* MoCl4/O2 thermal ALD process for Mo on Mo(111), doses: 10 Pa for 2 s then 100 Pa for 10 s, with 5 s purges: a mean-field microkinetic model on rev-vdW-DF2 (worse than guessing on published processes) (remark: this model missed its lab check; saturation is unsure, as dense layers rebuild the surface; no growth of Mo, with solid MoO2 favoured; that may be false, as this functional puts deposition too far uphill) net areal density of Mo atoms added per cycle at 100 °C 0.00 atoms/nm², net areal density of Mo atoms added per cycle at 200 °C 0.00 atoms/nm², net areal density of Mo atoms added per cycle at 300 °C 0.00 atoms/nm², net areal density of Mo atoms added per cycle at 400 °C 0.00 atoms/nm²